DFT results

r2SCAN with HSE06 band edges predicts that a film of Sr on a-HfO₂ (remark: a learned potential made the glass; doubtful) has a Schottky barrier height for holes of 4.67 eV.
r2SCAN+rVV10 gives rhombohedral MgCO₃(10-14) with an orthorhombic Ag₂GeO₃(001) overlayer a W_sep of 1.04 J/m², a shortest nearest-neighbor distance across the interface of 1.97 Å and an interface dipole potential of 0.497 eV.